Crystal  Case  Functional  Remark  O 1s XPS binding energy shift vs. the mean over O atoms in the defect-free film [eV]
low-density amorphous InGaZnO4 (5.53 g/cm³)  O atom (of a hydroxyl; neighbours Zn at 2.09 Å (which has 4 O), In at 2.11 Å (5 O), In at 2.27 Å (5 O); H at 0.970 Å; 0.97 Å from the defect) at an O vacancy holding two H (charge +2; as one H on metal and a hydroxyl; the missing O was bonded to 1 In, 1 Ga and 1 Zn; nearest metals Zn at 1.9 Å, In at 2.1 Å, Ga at 2.7 Å, Zn at 3.4 Å and Zn at 3.4 Å)  HSE06 ΔSCF on r²SCAN geometries  a learned potential made the glass; without the cell's charged background, about 0.2 eV higher per unit of positive charge  1.99